Calculated properties

gas-phase dissociation RhMe → Rh + CH3 / ωB97M-V//ωB97X-D3(BJ) (remark: not checked against measurements; a ground state's spin is unsure; an atom's spin-orbit lowering may be too small) / bond dissociation energy at 0 K: 2.44 eV
non-crystalline InGaZnO4, O atom (bonded to 2 In and 2 Zn; 3.72 Å from the defect) at an O vacancy holding one H (charge -1; as H on metal; the missing O was bonded to 2 Ga and 2 Zn; nearest metals Zn at 2.0 Å, Ga at 2.0 Å, Zn at 2.0 Å, Ga at 2.4 Å and Zn at 3.3 Å) / DFT-r2SCAN (remark: not checked against measurements; a learned potential made the glass; metals trap two of the electrons, and in HSE06 such forms are almost never as stable as charge +1; without the cell's charged background, about 0.2 eV higher per unit of positive charge; with the core hole its sign may differ) / O 1s binding energy shift in the initial-state approximation, relative to the O mean in the pristine film: -0.41 eV / change in the atom's initial-state O 1s binding energy on introducing the defect: -0.47 eV
hydroxylated (101) face of α-cristobalite (SiO2) bearing 4.9 Q³ silanols per nm², etch step (*O)SiF3 + SF4(g) → *OSF3 + SiF4(g) (SF4 breaking the last Si-O back bond; once the site has reacted with 2 HF), in-plane cell area of 1.63 nm² / HSE06-D3(BJ)//r²SCAN+rVV10 (remark: r2SCAN+rVV10 missed its lab check on barriers) / E_act (adsorbed reactants → TS): 1.19 eV / energy of the transition state with respect to the infinitely separated reactants: 0.71 eV / backward barrier from the surface-bound products: 0.74 eV
amorphous SiO2 network averaging 1/6 OH group per Si atom (model stoichiometry Si36O75H6), one triplet O2 molecule, at the minimum-energy site of one simulation cell, centre 3.07 Å from the closest atom of the guest-free glass, closest contact O···H = 2.84 Å / rev-vdW-DF2 on r²SCAN+rVV10 geometries (remark: not checked against measurements; the glass is a bond-switching model; the search can miss sites where the gas takes an electron or reacts) / binding energy of the dissolved species in the host (free gas as zero, negative if bound): -0.24 eV
the reaction C2H5* → CH3* + CH2* on Mo(321) / harmonic transition-state theory on rev-vdW-DF2 (remark: this method missed its lab check on barriers) / log10 kf(200 °C) in s⁻¹: -0.2 / log10 kf(300 °C) in s⁻¹: 2.2 / log10 kf(400 °C) in s⁻¹: 3.9 / log10 of the backward rate constant in site⁻¹ s⁻¹ at 300 °C and unit coverages: -1.6
free-standing (-111) slab of monoclinic (P21/c) ZrO2 with 8 cation layers, surface loading of 4 H2O for every 44 Å² of each face / r²SCAN+rVV10 (remark: not checked against measurements; some molecules are loosely bound and turn easily; sensitive to the arrangement of H) / mean nearest-neighbor cation–anion distance in cation layer 7 from the face with higher E_vac: 2.142 Å / mean nearest-neighbor cation–anion distance in cation layer 8 from the face with higher E_vac: 2.150 Å
non-crystalline Ga2O3, O atom (bonded to 4 Ga at 1.91 to 2.23 Å), pristine structure from quench run 3 / HSE06 on r²SCAN geometries (remark: such values missed their lab check; a learned potential made the glass) / ¹⁷O quadrupolar coupling constant C_Q: 2.41 MHz
single Ru adatom on Sb-substituted W(110) (Sb in 1/4 of the top layer) / r²SCAN+rVV10 (remark: this method missed its lab check on metal adatoms; the added element's arrangement is assumed; one such structure, met by chance) / E_ads relative to the isolated atom, incorporated or surface-restructured configuration: -8.178 eV